Computed values

- Ac₂NiO₄ in No. 139, at T = 300 K: r2SCAN+U frequency below which heat is carried (50%) 44 cm-1, frequency below which heat is carried (90%) 312 cm-1
- NASICON-type KSn₂(PO₄)₃, at T = 600 K: r²SCAN frequency below which heat is carried (50%) 46 cm-1, frequency below which heat is carried (90%) 259 cm-1
- LiNbO3-type ZnTiO₃ in No. 161, at T = 300 K: r²SCAN frequency below which heat is carried (50%) 70 cm-1, frequency below which heat is carried (90%) 269 cm-1
- Ca₁₀(PO₄)₆Te in No. 147, at T = 300 K: r²SCAN frequency below which heat is carried (50%) 68 cm-1, frequency below which heat is carried (90%) 234 cm-1
- urusovite CuAlO(AsO₄), at T = 300 K: r²SCAN frequency below which heat is carried (50%) 54 cm-1, frequency below which heat is carried (90%) 176 cm-1
- Sc₂GeBr₂ in No. 166, at T = 300 K: r2SCAN+rVV10 frequency below which heat is carried (50%) 60 cm-1, frequency below which heat is carried (90%) 124 cm-1
- Nb₄SiTe₄ in No. 55, at T = 300 K: r2SCAN+rVV10 frequency below which heat is carried (50%) 43 cm-1, frequency below which heat is carried (90%) 135 cm-1
- Ba₂CuO₃ in No. 71, at T = 600 K: r²SCAN frequency below which heat is carried (50%) 57 cm-1, frequency below which heat is carried (90%) 215 cm-1
- HgCdS₂ in No. 115, at T = 300 K: r2SCAN+rVV10 frequency below which heat is carried (50%) 50 cm-1, frequency below which heat is carried (90%) 114 cm-1
- ZrGeO₄ in No. 141, at T = 300 K: r²SCAN frequency below which heat is carried (50%) 96 cm-1, frequency below which heat is carried (90%) 235 cm-1
- SrGa2SnO6 in R-3, at 300 K: r²SCAN frequency below which heat is carried (50%) 61 cm-1, frequency below which heat is carried (90%) 175 cm-1
- Hg₂GeSiAs₄ in No. 82, at T = 600 K: r2SCAN+rVV10 frequency below which heat is carried (50%) 39 cm-1, frequency below which heat is carried (90%) 110 cm-1
- Ca₃Zn₃Te₂O₁₂ in No. 230, at T = 300 K: r²SCAN frequency below which heat is carried (50%) 46 cm-1, frequency below which heat is carried (90%) 106 cm-1
- TeO₃ in No. 12, at T = 300 K: r2SCAN+rVV10 frequency below which heat is carried (50%) 66 cm-1, frequency below which heat is carried (90%) 184 cm-1
- NaScS₂ in No. 166, at T = 600 K: r²SCAN frequency below which heat is carried (50%) 109 cm-1, frequency below which heat is carried (90%) 263 cm-1
- YSbS3 in P21/m, at 600 K: r2SCAN+rVV10 frequency below which heat is carried (50%) 47 cm-1, frequency below which heat is carried (90%) 144 cm-1
- BaCa2MgSi2O8 in P-3, at 300 K: r²SCAN frequency below which heat is carried (50%) 69 cm-1, frequency below which heat is carried (90%) 276 cm-1
- Gd₂O₂Te in No. 139, at T = 300 K: r²SCAN frequency below which heat is carried (50%) 82 cm-1, frequency below which heat is carried (90%) 398 cm-1
- zincblende MnS, at T = 300 K: r²SCAN frequency below which heat is carried (50%) 48 cm-1, frequency below which heat is carried (90%) 82 cm-1
- MnPd₃O₈ in No. 166, at T = 300 K: r²SCAN frequency below which heat is carried (50%) 85 cm-1, frequency below which heat is carried (90%) 219 cm-1
- Mg₃SeO₆ in No. 148, at T = 600 K: r²SCAN frequency below which heat is carried (50%) 95 cm-1, frequency below which heat is carried (90%) 194 cm-1
- CuPtF6 in Cc, at 600 K: r²SCAN frequency below which heat is carried (50%) 54 cm-1, frequency below which heat is carried (90%) 164 cm-1
- Li₄Ba₃As₄ in No. 71, at T = 600 K: r²SCAN frequency below which heat is carried (50%) 40 cm-1, frequency below which heat is carried (90%) 100 cm-1
- PtP₂S₆ in No. 5, at T = 300 K: r2SCAN+rVV10 frequency below which heat is carried (50%) 45 cm-1, frequency below which heat is carried (90%) 83 cm-1